{"compound": "hydroxylated α-Al₂O₃(0001) with 15.3 bridging OH/nm²", "system": "reaction Fe(CO)5 → Fe(CO)4* + CO (neutral ligand's displacement), periodic surface cell, 1.37 nm²", "method": "RPBE//r²SCAN+rVV10", "remark": "not checked against measurements", "adsorption energy before reaction, E(adsorbed) − E(separated) [eV]": 0.35, "net reaction energy including product desorption, from separated reactants to separated products [eV]": 1.63, "reaction energy to the adsorbed product state, referenced to the separated reactants, before desorption [eV]": 1.70, "desorption energy of the gas-phase product [eV]": -0.07}
{"compound": "β-phase Ga₂O₃(010) surface after hydroxylation, with areal densities of 5.8 nm⁻² for terminal OH and 5.8 nm⁻² for bridging OH", "system": "reaction OH* + N2H4 → NHNH2* + H2O (surface group's replacement), periodic surface cell, 1.37 nm²", "method": "HSE06-D3(BJ)//r²SCAN+rVV10", "remark": "not checked against measurements", "adsorption energy before reaction, E(adsorbed) − E(separated) [eV]": -1.40, "net reaction energy including product desorption, from separated reactants to separated products [eV]": 0.64, "overall reaction energy at the best site found, separated reactants to separated products [eV]": 0.10, "reaction energy to the adsorbed product state, referenced to the separated reactants, before desorption [eV]": -0.32, "desorption energy of the gas-phase product [eV]": 0.95}